Relaxed structures from a DFT study of a free-standing (001) film of 6 cation layers cut from tetragonal (P42/nmc) HfO2; indexed on a 3.6 × 3.6 × 5.2 Å cell, with 1 × (O replaced by 2 F) on each face per 25 Å² cell

They can include metastable forms, forms that only their symmetry keeps from distorting, and reference structures, such as a clean host or a free molecule. Many lattices were held, and may come from another functional. Learned potentials proposed many of the starting structures, and made any amorphous part.

A film (4 F, 12 Hf and 22 O atoms), relaxed in r2SCAN+rVV10:
38
Lattice="5.0421 0 0 0 5.0421 0 0 0 29.5" pbc="T T F"
F 1.413 3.557 7.01
F 3.912 3.978 7.132
O 0.898 1.066 7.508
Hf 2.42 5.033 8.115
Hf 0.081 2.635 8.352
O 3.329 1.678 8.796
O 1.303 4.052 9.481
O 3.828 4.01 9.677
O 0.789 1.673 10.118
Hf 2.594 2.671 10.666
Hf 0.055 5.011 11.007
O 3.295 0.976 11.513
O 1.337 3.641 12.051
O 3.853 3.657 12.257
O 0.774 0.968 12.751
Hf 2.59 5.023 13.281
Hf 0.075 2.667 13.62
O 3.299 1.679 14.142
O 1.333 4.041 14.657
O 3.854 4.045 14.855
O 0.782 1.675 15.371
Hf 2.593 2.68 15.895
Hf 0.076 5.014 16.23
O 3.305 0.981 16.768
O 1.334 3.664 17.251
O 3.858 3.648 17.463
O 0.771 0.979 18.002
Hf 2.593 0.001 18.499
Hf 0.023 2.639 18.856
O 3.301 1.675 19.427
O 1.278 4.021 19.808
O 3.801 4.084 20.045
O 0.814 1.699 20.736
Hf 2.517 2.841 21.21
Hf 0.068 4.978 21.375
F 3.468 1.144 22.051
O 1.472 4.08 22.334
F 3.987 3.586 22.49

A film (4 F, 12 Hf and 22 O atoms), relaxed in r2SCAN+rVV10:
38
Lattice="5.0421 0 0 0 5.0421 0 0 0 29.7" pbc="T T F"
F 4.395 0.988 7.004
O 3.905 3.503 7.176
F 1.797 1.491 7.431
Hf 3.01 4.909 8.132
Hf 0.108 2.452 8.286
O 1.254 4.147 8.772
O 3.914 1.172 9.451
O 3.98 3.691 9.714
O 1.292 1.644 10.031
Hf 0.327 4.954 10.651
Hf 2.928 2.367 10.996
O 1.954 4.138 11.506
O 4.312 1.122 12.018
O 4.34 3.648 12.287
O 1.842 1.505 12.647
Hf 3.002 4.924 13.258
Hf 0.257 2.372 13.616
O 1.675 3.748 14.178
O 3.759 1.313 14.624
O 4.138 3.862 14.907
O 1.107 1.518 15.365
Hf 2.629 2.796 15.879
Hf 4.847 0.261 16.283
O 1.359 4.067 16.779
O 3.296 1.338 17.248
O 3.757 3.82 17.552
O 0.616 1.078 18.091
Hf 2.217 4.92 18.521
Hf 4.418 2.394 18.962
O 0.959 3.615 19.423
O 2.878 1.326 19.891
O 3.325 3.893 20.164
O 0.179 1.668 20.862
Hf 1.73 2.911 21.255
Hf 4.015 0.195 21.518
O 0.538 4.225 22.055
F 2.67 1.442 22.482
F 2.982 3.898 22.696

A film (4 F, 12 Hf and 22 O atoms), relaxed in r2SCAN+rVV10:
38
Lattice="5.0421 0 0 0 5.0421 0 0 0 29.6" pbc="T T F"
F 3.475 1.36 6.977
O 0.948 0.866 7.14
F 3.989 3.801 7.411
Hf 2.353 5.01 8.095
Hf 4.943 2.109 8.259
O 1.6 3.251 8.735
O 3.664 0.863 9.421
O 1.144 0.929 9.67
O 4.149 3.276 10.031
Hf 2.4 2.307 10.617
Hf 4.864 4.947 10.967
O 1.626 3.95 11.477
O 3.593 1.286 11.999
O 1.073 1.258 12.248
O 4.122 3.941 12.666
Hf 2.34 4.946 13.25
Hf 4.855 2.278 13.574
O 1.569 3.276 14.114
O 3.61 0.919 14.599
O 1.091 0.882 14.853
O 3.996 3.379 15.251
Hf 2.369 2.234 15.843
Hf 4.858 4.963 16.203
O 1.201 3.559 16.781
O 3.803 1.46 17.198
O 1.313 1.085 17.483
O 3.999 4.122 17.96
Hf 0.224 2.589 18.453
Hf 2.741 0.373 18.878
O 1.466 3.883 19.402
O 3.824 1.903 19.807
O 1.265 1.492 20.096
O 3.511 4.588 20.754
Hf 2.224 3.082 21.194
Hf 4.956 0.776 21.435
O 0.959 4.299 22.031
F 3.682 2.095 22.398
F 1.213 1.851 22.623

A film (4 F, 12 Hf and 22 O atoms), relaxed in r2SCAN+rVV10:
38
Lattice="5.0421 0 0 0 5.0421 0 0 0 29.8" pbc="T T F"
F 2.797 1.285 6.982
O 2.437 3.841 7.216
F 0.326 1.575 7.55
Hf 3.72 2.747 8.13
Hf 1.67 0.173 8.379
O 5.041 4.117 8.774
O 3.145 1.309 9.489
O 2.695 3.795 9.777
O 0.787 1.026 10.22
Hf 4.272 4.871 10.686
Hf 2.037 2.311 11.139
O 0.425 3.504 11.524
O 3.598 1.228 12.109
O 3.113 3.798 12.4
O 1.227 1.535 12.932
Hf 4.659 2.729 13.356
Hf 2.471 0.201 13.785
O 0.855 4.066 14.197
O 4.021 1.286 14.758
O 3.539 3.757 15.042
O 1.663 0.977 15.603
Hf 0.046 4.842 16.015
Hf 2.901 2.314 16.444
O 1.291 3.507 16.868
O 4.447 1.245 17.4
O 3.962 3.815 17.691
O 2.093 1.539 18.276
Hf 0.48 2.731 18.661
Hf 3.288 0.172 19.114
O 1.731 4.017 19.58
O 4.865 1.248 20.023
O 4.415 3.734 20.311
O 2.519 0.926 21.027
Hf 0.847 4.87 21.421
Hf 3.84 2.296 21.67
F 2.191 3.468 22.25
O 0.081 1.203 22.584
F 4.763 3.758 22.818
